Calculations on polar orthorhombic (Pca21) ZrO2 with Sr on 3.12% of the cation sites and compensating vacancies on 1.56% of the O sites (stress-free, one quasi-random Zr31SrO63 cell) with PBEsol (remark: not checked against measurements) yield a VRH bulk modulus of 198 GPa and a G_H of 96 GPa.
With PBE0-D3(BJ)//ωB97X-D3(BJ), we obtain for the gas-phase reaction CH3CH2SH + Si(NH2)(OSiH3)3 → NH3 + Si(OSiH3)3(SCH2CH3) (second reactant: a molecular model of an amino group on oxide; surface modeled: silicon oxynitride) (remark: not checked against measurements) an enthalpy of reaction at 298 K of 3.1 kJ mol⁻¹.